Simulation summary

Within rSCAN, a (1 0 0) slab of Tl2PdHgCl6 (C2/m) (10.3 Å slab) is found to have a VBM depth below vacuum of 6.25 eV.
Within HSE06@PBE, V_Te^{0} (site 3 of 5) in a sheet of Bi2Sb2STe5 (20-atom host supercell) (remark: doubtful) is found to have a VBM depth below vacuum of 4.95 eV.
O_F (site 6 of 6) in a sheet of CuV2F12 (2.08% O doping) was studied in r2SCAN meta-GGA (remark: doubtful), where its VBM depth below vacuum equals 8.15 eV.
A (1 0 0) slab of lanthanum vanadate (P4/nbm) (5.7 Å slab) was studied in r2SCAN meta-GGA, where its VBM depth below vacuum equals 7.30 eV.
A sheet of W2SeTe3 was studied in r2SCAN meta-GGA (remark: doubtful), where its VBM depth below vacuum equals 4.78 eV.
Within DFT-LDA, a nanosheet of MnS6F2 (C2/m) (number of layers: 1) (remark: not the ground state) is found to have a VBM depth below vacuum of 4.61 eV.
Within HSE03, the (010) surface of Cu2CdGeS3Se (Cm) (3.9 Å film) is found to have a VBM depth below vacuum of 6.31 eV.
The (001) surface of Sn2GeSi2 (C2/m) (11.5 Å film, hydrogen-capped) was studied in DFT (PBEsol), where its VBM depth below vacuum equals 4.35 eV.
Within DFT (PBEsol), a (1 0 0) slab of stannite Cu2HgSiTe4 (6.1 Å slab) is found to have a VBM depth below vacuum of 4.90 eV.
Within SOGGA, a nanosheet of tin sesquioxide (R-3) (2 ML) is found to have a VBM depth below vacuum of 5.25 eV.
A (1 1 0) slab of PdAsO4 (I41md) (9.2 Å slab) was studied in DFT (PBEsol), where its VBM depth below vacuum equals 7.11 eV.
The (11-20) surface of CeTi2O6 (P-31m) (5.1 Å film) was studied in DFT (PBEsol), where its VBM depth below vacuum equals 6.86 eV.